Calculated properties

We ran r2SCAN on GaIrMg2 [P63/mmc] and found that its unscreened intraband plasma energy is 5.29 eV, its lowest bare plasma energy over all polarisations is 4.14 eV, its energy of the lowest plasmon mode is 3.91 eV, its width of the transparent window on the high-energy side of the plasmon is 0.00 eV, its fraction of incident sunlight absorbed by an opaque specimen is 40 % and its luminous transmittance T_lum for a 10 nm thin film is 30 %.

When Ga4InAu [C2/m] is calculated with r2SCAN, the unscreened intraband plasma energy is 6.91 eV, the lowest bare plasma energy over all polarisations is 5.50 eV, the energy of the lowest plasmon mode is 13.37 eV, the plasmonic FOM (−Re ε/Im ε) at 633 nm is 1.4, the fraction of incident sunlight absorbed by an opaque specimen is 17 % and the luminous transmittance T_lum for a 10 nm thin film is 12 %.

When NbSi [Pnma] is calculated with r2SCAN, the unscreened intraband plasma energy is 4.90 eV, the lowest bare plasma energy over all polarisations is 4.22 eV, the energy of the lowest plasmon mode is 19.97 eV, the plasmonic FOM (−Re ε/Im ε) at 633 nm is 0.06, the fraction of incident sunlight absorbed by an opaque specimen is 42 % and the luminous transmittance T_lum for a 10 nm thin film is 27 %.

We ran r2SCAN on Au2NiMg8 [C2/m] and found that its unscreened intraband plasma energy is 5.96 eV, its lowest bare plasma energy over all polarisations is 5.18 eV, its energy of the lowest plasmon mode is 10.48 eV, its plasmonic FOM (−Re ε/Im ε) at 633 nm is 0.82, its fraction of incident sunlight absorbed by an opaque specimen is 24 % and its luminous transmittance T_lum for a 10 nm thin film is 21 %.

When Au6Cu5Rh [Immm] is calculated with r2SCAN, the unscreened intraband plasma energy is 5.67 eV, the lowest bare plasma energy over all polarisations is 5.46 eV, the plasmonic FOM (−Re ε/Im ε) at 633 nm is 0.77, the fraction of incident sunlight absorbed by an opaque specimen is 29 %, the luminous transmittance T_lum for a 10 nm thin film is 29 % and the width of the hyperbolic region is 0.00 eV.

We ran r2SCAN on Al4PtIrY2 [Amm2] and found that its unscreened intraband plasma energy is 3.93 eV, its lowest bare plasma energy over all polarisations is 3.19 eV, its energy of the lowest plasmon mode is 15.40 eV, its plasmonic FOM (−Re ε/Im ε) at 633 nm is 0.10, its fraction of incident sunlight absorbed by an opaque specimen is 45 % and its luminous transmittance T_lum for a 10 nm thin film is 27 %.

We ran r²SCAN+rVV10 on Sn5AsSe4 [I4/m] and found that its unscreened intraband plasma energy is 3.86 eV, its lowest bare plasma energy over all polarisations is 3.64 eV, its energy of the lowest plasmon mode is 15.73 eV, its fraction of incident sunlight absorbed by an opaque specimen is 41 %, its luminous transmittance T_lum for a 10 nm thin film is 8 % and its width of the hyperbolic region is 0.00 eV.

We ran r2SCAN on Ni7CaSr2B2 [R-3m] and found that its unscreened intraband plasma energy is 2.11 eV, its lowest bare plasma energy over all polarisations is 1.68 eV, its energy of the lowest plasmon mode is 9.69 eV, its plasmonic FOM (−Re ε/Im ε) at 633 nm is 0.25, its fraction of incident sunlight absorbed by an opaque specimen is 42 % and its luminous transmittance T_lum for a 10 nm thin film is 31 %.

We ran r2SCAN on Rh2TiMg2 [Cmmm] and found that its unscreened intraband plasma energy is 3.63 eV, its lowest bare plasma energy over all polarisations is 2.64 eV, its energy of the lowest plasmon mode is 9.91 eV, its plasmonic FOM (−Re ε/Im ε) at 633 nm is 0.05, its fraction of incident sunlight absorbed by an opaque specimen is 41 % and its luminous transmittance T_lum for a 10 nm thin film is 25 %.

We ran r2SCAN on Zn3Pt2Sc2 [C2/m] and found that its unscreened intraband plasma energy is 4.36 eV, its lowest bare plasma energy over all polarisations is 3.43 eV, its energy of the lowest plasmon mode is 12.99 eV, its plasmonic FOM (−Re ε/Im ε) at 633 nm is 0.36, its fraction of incident sunlight absorbed by an opaque specimen is 38 % and its luminous transmittance T_lum for a 10 nm thin film is 32 %.

We ran r2SCAN on Mg3Ag3Ga8 [Immm] and found that its unscreened intraband plasma energy is 5.10 eV, its lowest bare plasma energy over all polarisations is 4.40 eV, its energy of the lowest plasmon mode is 13.28 eV, its plasmonic FOM (−Re ε/Im ε) at 633 nm is 0.30, its fraction of incident sunlight absorbed by an opaque specimen is 30 % and its luminous transmittance T_lum for a 10 nm thin film is 10 %.

We ran r2SCAN on In3La7 [Immm] and found that its unscreened intraband plasma energy is 2.25 eV, its lowest bare plasma energy over all polarisations is 1.77 eV, its energy of the lowest plasmon mode is 10.79 eV, its plasmonic FOM (−Re ε/Im ε) at 633 nm is 0.25, its fraction of incident sunlight absorbed by an opaque specimen is 38 % and its luminous transmittance T_lum for a 10 nm thin film is 21 %.

We ran r²SCAN+rVV10 on BaNaAs2 [Pnma] and found that its unscreened intraband plasma energy is 3.81 eV, its lowest bare plasma energy over all polarisations is 0.72 eV, its energy of the lowest plasmon mode is 1.94 eV, its width of the transparent window on the high-energy side of the plasmon is 0.00 eV, its fraction of incident sunlight absorbed by an opaque specimen is 63 % and its luminous transmittance T_lum for a 10 nm thin film is 61 %.

When PtNi6B3 [P21/m] is calculated with r2SCAN, the unscreened intraband plasma energy is 3.33 eV, the lowest bare plasma energy over all polarisations is 2.99 eV, the energy of the lowest plasmon mode is 18.86 eV, the plasmonic FOM (−Re ε/Im ε) at 633 nm is 0.23, the fraction of incident sunlight absorbed by an opaque specimen is 39 % and the luminous transmittance T_lum for a 10 nm thin film is 25 %.

When AlZn3Pt4Ca2 [P-4m2] is calculated with r2SCAN, the unscreened intraband plasma energy is 4.55 eV, the lowest bare plasma energy over all polarisations is 4.07 eV, the plasmonic FOM (−Re ε/Im ε) at 633 nm is 0.62, the fraction of incident sunlight absorbed by an opaque specimen is 34 %, the luminous transmittance T_lum for a 10 nm thin film is 28 % and the width of the hyperbolic region is 0.00 eV.

We ran r2SCAN on Pd5MgSi [P4/mmm] and found that its unscreened intraband plasma energy is 5.22 eV, its lowest bare plasma energy over all polarisations is 4.88 eV, its plasmonic FOM (−Re ε/Im ε) at 633 nm is 0.19, its fraction of incident sunlight absorbed by an opaque specimen is 39 %, its luminous transmittance T_lum for a 10 nm thin film is 23 % and its width of the hyperbolic region is 0.00 eV.